DFT results

We ran r²SCAN+rVV10 on Ba2La2Se5 (space group Cmce) and found that its cell volume per atom is 30.2 Å³/atom. We ran r2SCAN meta-GGA on CoBeGe2P4 (space group I-4) and found that its cell volume per atom is 18.2 Å³/atom.